DFT results

According to r²SCAN+rVV10, CdRb2F4 (I4/mmm, no. 139) (gap: HSE06, wavelength: 589, thickness: 500) has a theoretical Kane energy at the minimum direct band gap of 0.00 eV.
According to r²SCAN+rVV10, CaSiN2 (Pna21) (gap: HSE06, wavelength: 589, thickness: 500) has a theoretical Kane energy at the minimum direct band gap of 0.08 eV.